| crystal | symmetry | case | method | ratio of the best axis's power factor to that of a mix of grains, with electrons |
|---|---|---|---|---|
| Sc2CCl2 | R-3m | temperature: 600, doping: 20 | DFT (r2SCAN) | 1.50 |
| SnS2 | R-3m | temperature: 600, doping: 20 | DFT (r2SCAN) | 1.21 |